First-principles data

compound  symmetry  system  method  remark  result
Au$_{2}$ZnSnSeTe$_{3}$  No. 8  -  HISS  -  atomic volume 29.7 Å3/atom
CsPbSbBr$_{6}$  No. 149  -  DFT-PBEsol  without LO-TO splitting  highest phonon wavenumber at q = 0 (without LO–TO splitting) 163 cm^-1
CaPbTi$_{2}$O$_{6}$  No. 38  -  DFT-PBEsol  -  E$_{f}$ -2.83 eV per atom
WPd$_{3}$  No. 139  +2% strain along [110], no Poisson relaxation  hybrid DFT (HSE06)  without LO-TO splitting  highest phonon wavenumber at q = 0 (without LO–TO splitting) 232 cm^-1
ZnCd$_{2}$S$_{2}$Se  No. 44  -  PET-MAD-S 1.6 (machine-learned potential)  -  atomic volume 24.4 Å3/atom
Cd$_{3}$ZnTe$_{4}$  No. 38  under uniaxial strain of +1.5% in the [100] direction  DFT (r2SCAN)  -  strain energy per atom 1.005 meV per atom; axial stress under uniaxial loading (tensile positive) 0.639 GPa
BaIrGe  No. 129  -  DFT-PBEsol  -  K$_{0}$ 26 GPa
LaY2Ga  P4/mmm  -  PET-MAD-S 1.6 (machine-learned potential)  -  single-crystal elastic constant C44 32.96 GPa; isotropic Poisson ratio (VRH) 0.288; longitudinal sound speed in the polycrystalline material 3.641 km s⁻¹; aggregate shear-wave velocity V$_{S}$ 1.987 km s⁻¹; Debye temperature Θ$_{D}$ from the average sound velocity 214.1 K
NbCoGe  No. 186  -  SOGGA11  -  calculated E$_{gap}$ 0.00 eV
Ag$_{2}$ZnSnS$_{3}$Se  No. 8  -  GW (G0W0@HSE06)  -  calculated E$_{gap}$ 1.41 eV
TiRe  Pm-3m  -  DFT (r2SCAN)  -  ρ(300 K) 6.7 uOhm cm
HfSSe  P63mc  -  r2SCAN+D3(BJ)  without LO-TO splitting  highest phonon wavenumber at q = 0 (without LO–TO splitting) 316 cm^-1